Simulation summary

crystal	case	functional	remark	result
otherwise H-saturated Si(001)(2×1)	reaction CH3* + H* → CH4(g) (recombinative desorption) at facing atoms of two dimer rows (Ge-CH3 and Ge-H), lateral cell area of 2.36 nm²	rev-vdW-DF2//r²SCAN+rVV10	r2SCAN+rVV10 missed its lab check on barriers; a state with two lone dangling bonds may have a lower, spin-polarized form	activation barrier (from the start of the path) 2.04 eV; reverse barrier (from the adsorbed products) 0.85 eV
monoclinic HfO2	complex of a nitrogen-on-oxygen substitution and a silicon-on-hafnium substitution, S = 1/2 center of charge 0 and roughly C1 symmetry, on the O site coordinated by 4 Hf at 2.20 Å on average	r²SCAN on HSE06 geometries	this charge is never the stable one	net spin on all the Hf atoms 0.01 electrons; net spin on all the N atoms 0.75 electrons; net spin on all the O atoms 0.24 electrons; net spin on all the Si atoms -0.01 electrons
baddeleyite (ZrO2)	complex of interstitial hydrogen and an oxygen interstitial, charge 0, spin 1/2, about C1 symmetry, nucleus: Zr with 8 O at 2.10 to 2.40 Å, 2.21 Å from the atom with the most spin	PBEsol on HSE06 geometries	this charge is never the stable one; the isotropic part is numerically unsure by about 3 MHz; the isotropic part lacks core polarization	isotropic ⁹¹Zr hyperfine coupling a 7.95 MHz
tetragonal rutile SnO2	oxygen monovacancy, charge-state-specific ground-state geometry	DFT-HSE06	not checked against measurements	transition level above valence band (+2/+1) 2.42 eV; pressure coefficient of the transition level's height above the valence band (+2/+1) 2 meV/GPa; pressure coefficient of the transition level's depth below the conduction band (+2/+1) 53 meV/GPa